| Formula | System | Functional | Remark | Result |
|---|---|---|---|---|
| SiH₄* on Ru(0001) bearing 3.1 pre-adsorbed N,N′-dimethylacetamidinate (Me-amd) ligands per nm² | 1.59 nm² cell, Me-amd: N,N'-dimethylacetamidinate | rev-vdW-DF2 | this method missed its lab check on clean surfaces; an adsorbed state may be short-lived; it may split as it lands | E_ads (negative if bound) -1.89 eV |
| RhCl(CO)₂ on Cl/Rh(211) at an Cl precoverage of 5.6 atoms/nm² | cell cross-section 1.07 nm^2 | rev-vdW-DF2 | this method missed its lab check on clean surfaces; the layer rearranges into a higher form than its reference, and a lower one may exist | E_ads (negative if bound) -3.15 eV |
| RuO₄/In₀.₅Ga₀.₅As(110), clean surface | intact molecule, surface coverage 0.69 nm^-2 | RPBE-D3//r2SCAN+rVV10 | the same calculation in r2SCAN+rVV10 missed its lab check; the alloy is an ordered stand-in; a bond of the surface opens | adsorption energy E_ads (negative = exothermic) -1.76 eV |
| Al(C₂H₅)₃ on Al-terminated Al₃Ta(110) with 7.2 preadsorbed CH₃ per nm² | cell cross-section 1.4 nm^2 | optB88-vdW//rev-vdW-DF2 | the same calculation in rev-vdW-DF2 missed its lab check on clean surfaces; it may split as it lands; the layer has a lower arrangement that the search missed | E_ads (negative if bound) -0.84 eV |
| Si₂Cl₆ adsorption complex on clean Pt(111) | intact molecule, surface coverage 0.94 nm^-2 | vdW-DF2 | the same calculation in r2SCAN+rVV10 missed its lab check; at best metastable, as a reacted form is lower in r2SCAN+rVV10 | adsorption energy E_ads (negative = exothermic) -0.58 eV |
| CO adsorbed on α-Al₂O₃(11̄02) fluorinated to 8.2 terminal (μ1) F and 8.2 bridging F per nm² | intact molecule, surface coverage 0.82 nm^-2 | r2SCAN+rVV10 | not checked against measurements; the surface is metastable, as it has a lower form | adsorption energy E_ads (negative = exothermic) -0.19 eV |
| InMe3 adsorbed on graphite(0001) | intact molecule, surface coverage 0.77 nm^-2 | r2SCAN+rVV10 | not checked against measurements | adsorption energy E_ads (negative = exothermic) -0.63 eV |
| PtF₆ adsorbed on Si-terminated PtSi(011) (axes b < a < c) with 5.1 F per nm² adsorbed beforehand | cell cross-section 1.58 nm^2 | r2SCAN+rVV10//rev-vdW-DF2 | the same calculation in rev-vdW-DF2 missed its lab check on clean surfaces; the surface itself rearranges; an adsorbed state may be short-lived | E_ads (negative if bound) -4.76 eV |
| acetylacetone (enol) adsorbed on bare rutile GeO2(110) | coverage 0.93 per nm², intact | ωB97M-V//r2SCAN+rVV10 | depends on the slab's thickness; at best metastable, as a reacted form is lower in r2SCAN+rVV10 | adsorption energy E_ads (negative = exothermic) -2.02 eV |
| ruthenocene (RuCp2) on the adsorbate-free Co(0001) surface | intact molecule, surface coverage 1.19 nm^-2 | rev-vdW-DF2 | the same calculation in r2SCAN+rVV10 missed its lab check; partly dissociated, with a bond stretched by over 18%; at best metastable, as a reacted form is lower in r2SCAN+rVV10 | adsorption energy E_ads (negative = exothermic) -1.19 eV |
| Ru(EtCp)2 adsorbed on fluorinated monoclinic HfO2(001), with 7.6 bridging F per nm² | intact molecule, surface coverage 0.95 nm^-2 | RPBE-D3//r2SCAN+rVV10 | not checked against measurements; one of several forms of this termination; the surface is metastable, as it has a lower form | adsorption energy E_ads (negative = exothermic) -0.86 eV |
| Mo((CH3)3CN)2Cl2 adsorbed on Mo(110) precovered with 11.4 O per nm² | 1.75 nm² cell | r2SCAN+rVV10//rev-vdW-DF2 | the same calculation in rev-vdW-DF2 missed its lab check on clean surfaces; the layer rearranges into a higher form than its reference, and a lower one may exist; it may split as it lands; the layer has a lower arrangement that the search missed | E_ads (negative if bound) -2.67 eV |
| atomic Cl on Ni–Si-terminated NiSi(111) in the presence of 2.6 adsorbed PF₃ per nm² | cell cross-section 1.16 nm^2 | r2SCAN+rVV10//rev-vdW-DF2 | the same calculation in rev-vdW-DF2 missed its lab check on clean surfaces | E_ads (negative if bound) -4.08 eV; shift in adsorption energy vs. the clean surface (positive if weaker) -0.11 eV |
| CO adsorbed on CO-covered Ir(211) (initial coverage 9.1 per nm²) | cell cross-section 1.09 nm^2 | rev-vdW-DF2 | this method missed its lab check on clean surfaces | E_ads (negative if bound) -1.63 eV; shift in adsorption energy vs. the clean surface (positive if weaker) 0.83 eV |
| SF6 adsorbed on bare Cu(100) | coverage 0.99 per nm², intact | r2SCAN+rVV10 | this method missed its lab check; at best metastable, as a reacted form is lower in r2SCAN+rVV10 | adsorption energy E_ads (negative = exothermic) -0.27 eV |
| CH₃I on the Al-terminated (101̄1) surface of Ni₂Al₃ | - | optB88-vdW//rev-vdW-DF2 | the same calculation in rev-vdW-DF2 missed its lab check | E_ads (negative if bound) -0.71 eV; formation energy w.r.t. CH₄(g) + HI(g) + H₂(g) -0.08 eV |